Q: What does r2SCAN+rVV10 give for RbCoMn₃O₈ (No. 160)?
A: The volume is 14.3 Å³ per atom.

Q: What does r2SCAN give for Yb₂SiO₄ (No. 12)?
A: The volume is 12.5 Å³ per atom.